First-principles data

H-doped bcc Mo Σ75 (3 -4 0)/(2 -11 10) 52.2° asymmetric GB, putative ground state, 2.69 solutes/nm²; DFT (r2SCAN); nearest-neighbor H-Mo distance (shortest) 1.87 Å; mean Bader charge on solute H -0.47 e; average Voronoi volume of the H solute atoms 10.3 Å³
Mo3Al (space group No. 223), point defect H_{i}, competing low-energy geometry, H–Mo coordination number 4, d(H–nearest ideal Mo site) = 1.75 Å; DFT (r2SCAN); shortest H-Mo interatomic distance 1.82 Å